| Formula | Space group | Case | Theory | Remark | Result |
|---|---|---|---|---|---|
| amorphous In-Zn oxide (In:Zn = 1:2) | - | Zn atom (neighbours O at 1.90, 1.91 and 1.92 Å; nearest metal Zn at 2.92 Å), defect-free, quenched sample 2 | r2SCAN ΔSCF | not checked against measurements; a learned potential made the glass | core-level Zn 2p binding-energy shift (relative to its element's mean in the defect-free film) 0.66 eV |
| NbAs | I41md | free-standing 0.61 nm diameter [110] nanowire, 8 atoms per repeat, as Nb4As4, 300 K, current along the wire | PBEsol + non-self-consistent spin-orbit coupling on rescaled r2SCAN geometries | not checked against measurements; partly reconstructed from the ideal cut | ballistic conductance 3.00 G₀; ballistic conductance per cross-sectional area 0.818 ×10¹⁵ S/m²; ratio to the bulk's ballistic conductance per area 15.6; ratio to the bulk's conductivity (at the same constant relaxation time) 32.0 |
| m-HfO2 | - | Br_O, O sublattice position coordinated by 3 Hf atoms, mean separation 2.08 Å, total spin magnetization 0 μB (charge state +3), 1 μB (charge state +2) | r²SCAN | it has rearranged away from the named sites; one charge is never the lowest (negative U); this method missed its lab check | transition level above valence band (+3/+2) 0.33 eV; transition level below conduction band (+3/+2) 4.26 eV |
| zinc-blende GaP | F-43m | N on P's site, neutral, 1e20 defects/cm³ | r2SCAN + T-matrix and Boltzmann transport | this method missed its lab check | mean phonon-defect scattering rate (0.5 THz) 0.0014 ns⁻¹; mean phonon-defect scattering rate (1 THz) 0.030 ns⁻¹; mean phonon-defect scattering rate (1.5 THz) 0.25 ns⁻¹; mean phonon-defect scattering rate (2 THz) 1.4 ns⁻¹; mean phonon-defect scattering rate (3 THz) 23 ns⁻¹ |
| amorphous Si3N4 with surface densities of 4.3 NH2 and 4.3 NH per nm² | - | bis(ethylbenzene)molybdenum adsorbed on a full inhibitor layer of acetic acid (bound by AcOH + NH2* → C2H3O2* + NH3; 4.3 per nm²), supercell area of 1.16 nm² | transition-state theory on r2SCAN+rVV10 | not checked against measurements; crowded by its periodic images; one patch of a glass that a learned potential made; the slab has a lower form; with estimated vibrations | Arrhenius activation energy of molecular desorption (250 °C) 0.85 eV; log10 of the prefactor of molecular desorption in s⁻¹ (250 °C) 18.4; log10 of the rate constant of molecular desorption in s⁻¹ (150 °C) 8.3; log10 of the rate constant of molecular desorption in s⁻¹ (250 °C) 10.3; log10 of the rate constant of molecular desorption in s⁻¹ (350 °C) 11.6 |
| O-transfer step from adsorbed CH3C(O)CHC(CH2)O to the Mo(321) surface, CH3C(O)CHC(CH2)O* → CH3CCHC(CH2)O* + O* | - | - | optB88-vdW//rev-vdW-DF2 | the same calculation in rev-vdW-DF2 missed its lab check | activation barrier from the adsorbed reactant 0.68 eV |
| Si(100)-(2×1), with one NH2 and one H on each dimer, and every NH2 on the same side of the row | - | band of the Hf-Cl stretch of Cl bonded to Hf (mixed with the motion of the slab's own bonds; the lower in wavenumber of 2 such; one mode per cell) at the reacting site after the step N-H* + HfCl4 → N-HfCl3* + HCl, 1.2 nm² cell | GGA-PBEsol | the product may have lower forms; less sure, as it couples to atoms that were held | harmonic wavenumber 301 cm-1 |
| decomposition of adsorbed COH to adsorbed OH and adsorbed atomic carbon on Al/Ir-terminated IrAl(110) | - | - | harmonic transition-state theory on rev-vdW-DF2 | this method missed its lab check on barriers | log10 of the forward rate constant in s⁻¹ (200 °C) 2.6; log10 of the forward rate constant in s⁻¹ (300 °C) 4.4; log10 of the forward rate constant in s⁻¹ (400 °C) 5.6; log10 of the backward rate constant in s⁻¹ (300 °C, per site at unit coverages) 7.7 |
| decomposition of SiH3Cl* into SiH2Cl* and H* over the Mo/Si-terminated (110) facet of MoSi2 in its tetragonal phase | - | - | r2SCAN+rVV10//rev-vdW-DF2 | the same calculation in rev-vdW-DF2 missed its lab check; it probably has a faster way to split; the top lies below the separated reactants or products | activation barrier from the adsorbed reactant 0.10 eV; energy of the transition state relative to the gas-phase reactant -1.53 eV |
| gas-phase DEA pathway from SnCl(OH)3 to the fragment anion OH⁻ and its neutral counterpart SnCl(OH)2 | - | - | r2SCAN-D4//ωB97X-D3(BJ) | not checked against measurements | thermochemical threshold energy at 0 K 1.88 eV |
| W-site Ti paired with a neighbouring S vacancy in free-standing ML 2H-WS2 | - | - | HSE | the spin is unsure; such sites, shapes and spins missed their lab check | net spin moment (charge +1) 3 μB; net spin moment (charge 0) 0.0 μB |
| deprotonation of [Ni(SO4)(H2O)5] to [Ni(SO4)(OH)(H2O)4]⁻ and H⁺ in aqueous solution | - | ligand, in any protonation state: sulfate | r2SCAN-D4/SMD//B3LYP-D4 with no outer waters and a literature proton hydration energy | the same calculation in ωB97M-V/SMD missed its lab check; the method's mean absolute error on like measurements is 4.0 log units | pKa at 25 °C 13.3 |